| crystal | symmetry | system | theory | result |
|---|---|---|---|---|
| L12 TiPt3 | Pm-3m, No. 221 | uniaxially strained by -1% along [110] | PBEsol+D3(BJ) | strain-induced change in total energy 1.764 meV per atom; σ (uniaxial, tension positive) -4.028 GPa |
| orthorhombic Ni2Pd4Ge3 | Amm2, No. 38 | +2% equibiaxial strain in (001), other strain components zero | MACE-MPA-0 (machine-learned potential) | strain-induced change in total energy 10.49 meV per atom; average in-plane stress (tensile positive) 5.507 GPa |